SiH2F2 adsorbed on Mo(111) was studied in rev-vdW-DF2 (remark: some starts fell apart, so it may be short-lived), where its vibrational zero-point energy change accompanying adsorption equals -0.07 eV, its sum of net atomic Bader charges over the adsorbate equals -0.80 e, its ΔΦ upon adsorption (1 adsorbate per 1.2 nm²) equals 0.53 eV and its highest harmonic vibrational frequency of the adsorbate equals 1441 cm^-1.